Simulation summary

formula; symmetry; case; theory; remark; result
CHNH₂* → CHNH* + H* on Si-terminated HfSi(210) (b < c < a); -; -; RPBE//rev-vdW-DF2; -; barrier height from the adsorbed reactant to the transition state 1.45 eV
product complex of the gas-phase ligand exchange Ru(Me-amd)2(CO)2 + AlH3 → RuH(Me-amd)(CO)2 + AlH2(Me-amd); -; "singlet; Me-amd: N,N'-dimethylacetamidinate"; PBE0-D3(BJ)//ωB97X-D3(BJ); not checked against measurements; enthalpy relative to the separated reactants at 298 K -246.9 kJ/mol
amorphous mixed oxide of indium, gallium and zinc in the atomic proportions 1:3:6; -; "O atom (bonded to 1 Ga and 2 Zn; 2.96 Å from the defect) at an O vacancy holding one H (charge +1; as H on metal; the missing O was bonded to 1 Ga and 3 Zn; nearest metals Zn at 1.7 Å, Zn at 1.9 Å, Zn at 2.2 Å, Ga at 2.9 Å and Zn at 2.9 Å)"; LAK on r2SCAN geometries; "such values missed their lab check; a learned potential made the glass"; ¹⁷O NMR quadrupolar coupling parameter C_Q 5.15 MHz
NiAl; Pm-3m; Zr on Ni's site; RPBE; "not checked against measurements; may not be converged with the cell's size"; "relative formation energy of Zr (most stable site = 0) under extreme Ni-rich conditions, at which a native defect forms at no energy cost 2.61 eV; relative formation energy of Zr (most stable site = 0) under extreme Al-rich conditions, at which a native defect forms at no energy cost 0.80 eV; relative formation energy of Zr (most stable site = 0) at chemical potentials midway between the two limits 1.70 eV"
amorphous Al₂O₃ surface with an OH density of 7.2 nm⁻²; -; "reaction [C2H5O]* + MoCl5 → Cl* + [C2H5O]MoCl4 at a full inhibitor layer of ethanol (bound by EtOH + OH* → C2H5O* + H2O; 5.4 per nm²), less one molecule per cell,, 1.11 nm² periodic slab model"; rev-vdW-DF2//r2SCAN+rVV10; "not checked against measurements; in the adsorbed product the ligand only bridges to the surface; one patch of a glass that a learned potential made; the slab has a lower form"; final-state energy with products adsorbed, relative to reactants at infinite separation -0.70 eV
reaction HF* → F* + H* on Al-terminated θ-CuAl2(001) precovered with 10.9 F per nm²; -; periodic surface cell of 1.46 square nanometres; harmonic transition-state theory on rev-vdW-DF2; "this method missed its lab check on clean surfaces' barriers; the surface itself rearranges; the layer rearranges into a lower form than its reference; the layer has a lower arrangement that the search missed; the barrier may be too high, as the path starts above the reactants' lowest state; counts from the reactant's rearranged layer; the top may be too high, as its layer is in a higher form than the reactant's; the search may have missed a lower arrangement of the layer; may include a further rebuilding of the surface; the saddle is mainly another motion than the bond's breaking"; "log10 of the rate constant of the forward reaction in s⁻¹ at 200 °C 4.4; log10 of the rate constant of the forward reaction in s⁻¹ at 300 °C 6.2; log10 of the rate constant of the forward reaction in s⁻¹ at 400 °C 7.5"
H at the coincidence interface of Mo(110) with N-terminated WC-type TaN(0001); -; one solute atom per 1.05 nm², matched at 15:14 surface cells, rotated by 0.4°, TaN strained by 1.4% and -0.7%; RPBE; "not checked against measurements; an idealized interface, with no sites tried inside the TaN"; solute binding energy at the most stable site relative to an interstitial site in bulk Mo, negative if bound -0.77 eV
neutral Mn atom interacting with a neutral Sb atom in vacuum; -; lowest-lying state found, central collision (b = 0), energy in the centre-of-mass frame; scalar-relativistic ωB97M-V; not checked against measurements; "r_min(E = 1000 eV) 0.615 angstrom; r_min(E = 3000 eV) 0.4377 angstrom"
the reaction Mo(HN(CH3)2)(N(CH3)2)(NH)* → Mo(N(CH3)2)(NH)* + HN(CH3)2* on Mo/N-terminated β-Mo2N(001); -; -; harmonic transition-state theory on rev-vdW-DF2; "this method missed its lab check on barriers; the barrier may be too low, as DFT didn't follow the whole path"; "log10 of the rate constant of the forward reaction in s⁻¹ at 200 °C 5.0; log10 of the rate constant of the forward reaction in s⁻¹ at 300 °C 6.7; log10 of the rate constant of the forward reaction in s⁻¹ at 400 °C 7.9; log10 of the site-normalized backward rate constant in s⁻¹ at unit coverages, 300 °C 3.7"
α-cristobalite SiO₂(101) with 4.9 Q3 silanols (single Si-OH) per nm²; -; "reaction O-MoCl4* + H2S → O-MoCl3(SH)* + HCl (co-reactant's ligand exchange; following O-H* + MoCl5 → O-MoCl4* + HCl; the grafted Mo is bonded to one O of the surface), 1.63 nm² simulation cell"; transition-state theory on r2SCAN+rVV10; "this method missed its lab check on barriers; the products lie above the transition state"; "lg(k/s⁻¹), adsorbed state → TS, at 300 °C 6.6; lg(k/s⁻¹), adsorbed state → TS, at 400 °C 7.5"
aqueous conversion of [Ce(H3SiO4)(H2O)7]³⁺ (square antiprismatic, singlet, ligand bound by 1 O, protonated at O ×3) to [Ce(H3SiO4)(H2O)8]³⁺ (tricapped trigonal prismatic, singlet, ligand bound by 1 O, protonated at O ×3); -; "balanced by liquid water; ligand, in any protonation state: silicate"; r2SCAN-D4/SMD//B3LYP-D4 with no outer waters; not checked against measurements; ΔG°(25 °C) 4.5 kJ/mol
ligand-exchange pathway from ScCl₃ + SiH₂I₂ to ScCl₂I + SiH₂ClI in the gas phase; -; -; ωB97X-D3(BJ); -; "ΔSr(T = 298 K, P = 1 bar) 13.2 J/(mol K); ZPE contribution to the enthalpy of reaction 1.0 kJ/mol"
free-standing (110) film of 8 cation layers cut from zinc blende (F-43m) ZnO; -; indices in the a, b, c = 4.5, 4.5, 4.5 Å setting, adsorbate-free; one-shot HSE06 on r2SCAN+rVV10 orbitals and geometries; "not checked against measurements; the k-mesh can miss a band edge"; "E_vac − E_VBM averaged over both surfaces 7.20 eV; χ (mean of both faces) 4.50 eV; computed bandgap (counting any surface states) 2.7 eV"
amorphous mixed oxide of indium, gallium and zinc in the atomic proportions 3:1:1; -; In atom (bonded to 6 O at 2.12 to 2.33 Å), pristine, quenched model 1; r²SCAN; "such values missed their lab check, which had only other elements; a learned potential made the glass"; "¹¹⁵In quadrupolar coupling constant C_Q 119 MHz; EFG tensor asymmetry 0.75"
gas-phase dissociative ionization e⁻ + MoCl2(PMe3) → MoCl2 + PMe3⁺ + 2 e⁻; -; -; ωB97M-V//ωB97X-D3(BJ); not checked against measurements; 0 K thermochemical threshold energy 9.57 eV
TiF₄* ⟶ TiF₃* + F* at the Al-terminated (110) facet of γ-phase TiAl; -; -; harmonic transition-state theory on RPBE//rev-vdW-DF2; may include the slab's own magnetism; log10 of the site-normalized backward rate constant in s⁻¹ at unit coverages, 300 °C 11.1
dissociative electron attachment to gas-phase Ir(O)H₂ yielding Ir(O)H⁻ + H; -; -; r2SCAN-D4//ωB97X-D3(BJ); not checked against measurements; 0 K thermochemical threshold energy 0.95 eV
Ta; Im3̄m, #229; compressive loading in the [100] direction, uniaxial stress state; r²SCAN; -; "σ_true (compression positive) at compressive strain ε = 0.8% 1.14 GPa; σ_true (compression positive) at compressive strain ε = 2% 2.98 GPa; σ_true (compression positive) at compressive strain ε = 4% 5.91 GPa; σ_true (compression positive) at compressive strain ε = 5% 7.16 GPa; σ_true (compression positive) at compressive strain ε = 5.5% 7.40 GPa; σ_true (compression positive) at compressive strain ε = 6% 7.21 GPa"
Si–Ge oxidation by HO₂⁻(aq) in SiGe modeled as the SiF₃-GeH₃ cluster; -; stepwise oxidation mechanism, 3 additional explicit waters, etchant concentration 1 mol/L; B3LYP-D4/C-PCM; "this method missed its lab check; ωB97M-V's barriers for Ge and SiGe are far above those from measured etch rates"; Gibbs free energy increase at 25 °C between the two points that define the ωB97M-V barrier 23.8 kJ/mol
one Al atom filling a monovacancy 2.2 Å beneath the W(110) surface; -; -; r2SCAN+rVV10 on rescaled rev-vdW-DF2 geometries; the same calculation in rev-vdW-DF2 missed its lab check on pure metals; "E_sub (Al replacing W, solid Al and W as references) 0.21 eV; segregation energy E_seg with respect to the same type of site at a depth of 4.4 Å (negative if this site is favoured) 0.15 eV"
neutral Xe atom interacting with a neutral Os atom in vacuum; -; lowest-lying state found, central collision (b = 0), energy in the centre-of-mass frame; scalar-relativistic LDA; "not checked against measurements; lacks spin-orbit coupling, which matters here"; "r_min(E = 1 eV) 2.164 angstrom; r_min(E = 3 eV) 2.015 angstrom; r_min(E = 10 eV) 1.792 angstrom; r_min(E = 30 eV) 1.549 angstrom; r_min(E = 100 eV) 1.272 angstrom"
CH₃O on the Si-terminated (111) surface of CoSi₂; -; -; rev-vdW-DF2; this method missed its lab check; E_f [CH₄(g)/H₂O(g)/H₂(g) reference] 0.31 eV
F⁻ coordination to aqueous [GaF₃(H₂O)₃] forming [GaF₄(H₂O)₂]⁻ with loss of H₂O; -; -; ωB97M-V/SMD//B3LYP-D4 with 12 explicit outer waters; "this method missed its lab check; the method's mean absolute error on like measurements is 1.8 log units"; "common logarithm of the equilibrium binding constant at 25 °C 2.0; standard Gibbs energy of reaction (ΔrG°) at 25 °C -11.2 kJ/mol"
wurtzite GaN; -; defect pair of N-site F and a Ga monovacancy (F_N–V_Ga), spin-polarized, total moment 1 μB at charge state 0 and 0 μB at charge state -1; HISS; such values missed their lab check; "photon energy of vertical emission on electron capture at charge 0, if radiative 1.34 eV; vertical photoionization energy for electron emission from charge state -1 2.80 eV; vertical emission energy for radiative hole capture at charge state -1 1.26 eV; vertical photoionisation energy for hole release from charge state 0 2.72 eV"
the reaction cyclo[CCH2CH2CHCHCHCH2CH]* → cyclo[CCCH2CH2CHCHCHCH2]* + H* on Rh(211); -; -; rev-vdW-DF2; -; "r(C···H) of the scissile bond in the transition structure 1.50 angstrom; rigid-slab imaginary frequency at the first-order saddle point, given as a positive number 690 cm-1; Bader charge on the adsorbate in the transition state (net) -0.36 e; change in forward activation energy on including zero-point energy -0.12 eV"
vacant O site near the interface of amorphous Al₂O₃ on bixbyite-phase In₂O₃(001); -; 1.9 Å into the amorphous Al2O3 from interface 1, at a site bonded to 3 Al, Fermi level at the VBM of bixbyite In2O3, against O2 molecules; HISS; "one site in one model; not checked against measurements"; E_form(q = 0) 6.40 eV
InGaZnO₄ (amorphous, low density, 5.53 g/cm³); -; "O atom (neighbours Ga at 1.80 Å (which has 4 O), Zn at 1.94 Å (4 O), In at 2.22 Å (6 O); 2.55 Å from the defect) at an O vacancy holding two H (charge +1; as two H on metals; the missing O was bonded to 2 In, 1 Ga and 1 Zn; nearest metals Ga at 1.7 Å, Zn at 2.0 Å, In at 2.6 Å, In at 2.9 Å and Ga at 3.1 Å)"; LAK on r2SCAN geometries; "a learned potential made the glass; the structure isn't a minimum in HSE06; this form is never the stable one in HSE06"; "s-projected atomic spin population (PAW sphere) 0.003 electrons; atomic p spin population (PAW sphere) 0.041 electrons"
the gas-phase reaction ZrCp2Cl2 + HF → ZrCpFCl2 + CpH; -; -; r2SCAN-D4//PBE0-D3(BJ); not checked against measurements; enthalpy change of the reaction at 298 K -29.6 kJ/mol
gas-phase dissociation GaMe2(iBu)⁺ → GaMe(iBu) + CH3⁺; -; -; ωB97M-V//ωB97X-D3(BJ); not checked against measurements; dissociation energy (T = 0 K) 4.94 eV
WCl₄(NH₂) + Cl⁻ channel of DEA to gaseous WCl₅(NH₂); -; -; B2GP-PLYP-D3(BJ)//ωB97X-D3(BJ); not checked against measurements; 0 K thermochemical threshold energy -1.40 eV
3C-SiC; -; Si-site Ni (Ni_Si), spin-polarized, total moment 2 μB at charge state 0 and 3 μB at charge state -1; HSE; such values missed their lab check; "relaxation energy in charge state 0, from the equilibrium geometry of charge state -1 0.26 eV; Huang–Rhys factor for lattice relaxation after the charge-state change -1 → 0, evaluated in charge state 0 3.7; ħΩ (charge 0, 0/-1 configuration coordinate) 59 meV; relaxation energy in charge state -1, from the equilibrium geometry of charge state 0 0.28 eV; Huang–Rhys factor for lattice relaxation after the charge-state change 0 → -1, evaluated in charge state -1 3.8; ħΩ (charge -1, 0/-1 configuration coordinate) 62 meV"
monoclinic HfO₂; -; Hf-site Rh (Rh_Hf), spin-polarized, total moment 0 μB at charge state -1 and 1 μB at charge state -2; r²SCAN; "the carrier changes its orbital on the way; from an extrapolated curve; such barriers missed their lab check, and real ones can be far lower"; classical activation energy for electron capture at charge -1, from the CC diagram 0.00 eV